Calculated properties

HSE06 gives the (10-11) surface of CuHPO4 (R-3) (ending in Cu over HO4, from the bulk band edges) an electron affinity (EA) of 4.6 eV.
r2SCAN predicts that a disordered solid solution of Pd$_{0.254}$Rh$_{0.746}$ (Fm-3m) has a mixing enthalpy of 60.4 meV/atom, an interaction parameter of mixing Ω$_{mix}$ of 0.319 eV per shared site, a total spin moment per atom of 0.00 Bohr magnetons per atom, a mass per unit volume of 12.3 g/cm3 and a V/V$_{Vegard}$ − 1 of -0.1 %.
r2SCAN with HSE06 band edges gives Sm on Ga's site in Ga7AlAs8 (F-43m) (site 4a at 0 0 0, in the growth that favours it most) an energy of defect formation with the Fermi level at the gap centre of 2.61 eV.
r2SCAN predicts that SrBiO$_{2}$Br(101) (Cmcm) (terminated by SrBiO$_{2}$Br over SrBiO$_{2}$Br) has a surface energy of 0.8 J m⁻².